At the r2SCAN on HSE06 geometries level, a silicon vacancy defect (v_Si) in 4H-SiC (4H polytype, charge -3, spin 1/2, on the quasi-cubic site of Si, about Cs symmetry, nucleus: C with 4 Si at 1.88 to 1.90 Å, 2.99 Å from the atom with the most spin, mean of 2 alike) shows an atomic spin population (Voronoi partitioning) of 0.009 electrons.